CuAu5As2 in I4/mmm; PBEsol (remark: doubtful: the cell and its end members may not have kept one structure); ΔE_mix vs. Pm-3m Cu3As and Pm-3m Au3As: -1.714 meV atom⁻¹